Calculated properties

rVV10 gives fcc argon (Fm-3m, No. 225) (at 2 GPa) a volume per atom of 28 Å^3/atom.
WC predicts that Cr6AlSi (P4/mmm) (remark: doubtful) has a magnetic moment per atom of 0.6 μB/atom.
r2SCAN gives Ba4NiP (P2/m) a volume per atom of 48 Å^3/atom.
PBEsol gives GaFe (P4/mmm, No. 123) (lattice parameters set to PtFe values) a magnetic moment per atom of 0.0 μB/atom.
PBEsol gives Al₂B₆N₅P₃ (P3m1, No. 156) a volume per atom of 9 Å^3/atom.
PBE0 gives okayamalite (Ca₂B₂SiO₇) a calculated min. direct gap of 8.574 eV.
r2SCAN predicts that B₂Al₂NP₃ (P3m1, No. 156) (uniaxial [11-20] strain of -0.5%) has a lattice parameter a of 3.313 Å, a c-axis length of 11.33 Å, a density ρ of 2.821 g/cm3, an average nearest-neighbor distance ⟨dNN⟩ of 1.946 Å, a minimum distance from B to its nearest neighbors of 1.590 Å and a distance from boron to the furthest atom in its first coordination sphere of 2.019 Å.
r2SCAN gives B2 WMo (Pm-3m) (+2% biaxial strain in the (001) plane) a lowest Γ-point phonon frequency excluding acoustic modes (imaginary reported as negative) of 173.5 1/cm.
RPA@r2SCAN predicts that Ti₃Mo (Cmcm, No. 63) has a relative total energy (Immm phase taken as zero) of 18.02 meV/atom.
LAK predicts that cadmoselite (cadmium(II) selenide) has a directionally averaged hole effective mass (harmonic mean) of 0.324 mₑ. When it is measured, the hole mass is 0.6 m_e.
r2SCAN gives Nb₃Co₂Rh (Cm, No. 8) (at 12 GPa) a lattice parameter a of 9.303 Å, a unit-cell edge length b of 5.454 Å, a c-axis length of 7.154 Å, a density ρ of 9.993 g/cm3, an average nearest-neighbor distance ⟨dNN⟩ of 2.584 Å and a minimum distance from Rh to its nearest neighbors of 2.626 Å.
HSE06 gives LaYBi₂ (P4/mmm, No. 123) a density of states N(E) averaged over approximately EF ± 0.2 eV of 0.081 states/eV per atom.